DFT results

- ThPb2Si2O8 (R-3m): r2SCAN, of the electrons alone, at long wavelengths birefringence 0.013, refractive index (RI) 2.120
- Sn2SO4F2 (C2/c): r2SCAN, of the electrons alone, at long wavelengths birefringence 0.083, refractive index (RI) 1.876
- defect chalcopyrite mercury gallium telluride: r2SCAN, of the electrons alone, at long wavelengths birefringence 0.034, refractive index (RI) 3.167
- Na2O (Fm-3m): r2SCAN, of the electrons alone, at long wavelengths birefringence 0.000, refractive index (RI) 1.685
- Hg(SCN)Cl (Pnma): r2SCAN, of the electrons alone birefringence 0.426, refractive index (RI) 1.978
- TlC2O2 (C2/m): r2SCAN, of the electrons alone birefringence 0.485, refractive index (RI) 2.147
- CuNa2SbCl6 (R3): r2SCAN, of the electrons alone, at long wavelengths birefringence 0.111, refractive index (RI) 1.876
- dolomite-type BaTi(BO3)2 (R-3): HSE06, of the electrons alone, at long wavelengths birefringence 0.185, refractive index (RI) 1.875
- Na3LuTiO5 (P1): HSE06, of the electrons alone, at long wavelengths birefringence 0.212, refractive index (RI) 1.851
- LiGeSbTe3 (P3m1): r2SCAN, of the electrons alone, at long wavelengths birefringence 1.398, refractive index (RI) 4.930
- SbBr2F (Cm): r2SCAN, of the electrons alone birefringence 0.306, refractive index (RI) 1.950
- AuNaS2 (C2/m): r2SCAN, of the electrons alone, at long wavelengths birefringence 1.540